First-principles data

* Y4C3 (R-3m), under an applied pressure of 4 GPa: GGA-PBEsol cell volume per atom 17.9 Å^3/atom
* HfSn4Se10 (P-3m1), (0001) biaxial strain, ε∥ = +1.5%, ε⊥ = 0: LDA calculated min. direct gap 0.816 eV
* C6Br6 (P2_1/c): SCAN+rVV10 (remark: doubtful: it includes the strain energy of another functional's geometry) formation energy from the elements 0.06 eV/atom
* ZrNiSi2 (Pmn2_1): HSE calculated bandgap energy 0.00 eV